First-principles data

Task: estimate the r2SCAN result for ZrNb3V8 [P3m1].
Answer: E_f -0.03 eV/atom

Task: estimate the r2SCAN result for Na3U3TaN8 [#166].
Answer: E_f -1.19 eV/atom